With PET-OMAD-S (machine-learned potential), we obtain for orthorhombic ordered Ga0.2Al0.8N (Imm2) (remark: without LO-TO splitting) a maximum zone-center phonon frequency (no LO-TO splitting) of 769 cm⁻¹. With DFT (PBEsol), we obtain for cubic Li2ScRuO6 (Fm-3m) (remark: without LO-TO splitting) a maximum zone-center phonon frequency (no LO-TO splitting) of 875 cm⁻¹. Calculations on orthorhombic ZrFe5B2 (Immm) with PET-OMat-S (machine-learned potential) (remark: without LO-TO splitting) yield a maximum zone-center phonon frequency (no LO-TO splitting) of 533 cm⁻¹. With DFT (PBEsol), we obtain for rhombohedral SrAuS2 (R-3m) (remark: without LO-TO splitting) a maximum zone-center phonon frequency (no LO-TO splitting) of 389 cm⁻¹. Calculations on orthorhombic Na2GeSSe2 (Cmc2_1) with PET-MAD-S 1.6 (machine-learned potential) (remark: without LO-TO splitting) yield a maximum zone-center phonon frequency (no LO-TO splitting) of 360 cm⁻¹. Calculations on orthorhombic HfTi2N (Cmmm) with DFT (PBEsol) (remark: without LO-TO splitting) yield a maximum zone-center phonon frequency (no LO-TO splitting) of 664 cm⁻¹. Calculations on monoclinic Pd2Cu3In2 (C2/m) with HSE06 hybrid DFT (remark: without LO-TO splitting) yield a maximum zone-center phonon frequency (no LO-TO splitting) of 193 cm⁻¹. Calculations on IrMn8 (I4/mmm) with DFT (PBEsol) (remark: not the ground state; doubtful; without LO-TO splitting) yield a maximum zone-center phonon frequency (no LO-TO splitting) of 304 cm⁻¹.